Simulation summary

DFT-r2SCAN run on Tl₂SeCl₂F₄ (I4/mmm) finished: formation energy per atom = -1.49 eV atom⁻¹
DFT-r2SCAN run on HfTi2Ru3 (P4/mmm) finished: main component Vzz of the EFG tensor at Hf = 0.79 ×10²¹ V/m², η of the EFG at Hf = 0.00, absolute value of the nuclear quadrupole coupling constant of hafnium = 64.1 MHz, frequency of the uppermost Hf NQR line = 13.7 MHz, main component Vzz of the EFG tensor at Ti = -0.27 ×10²¹ V/m², η of the EFG at Ti = 0.00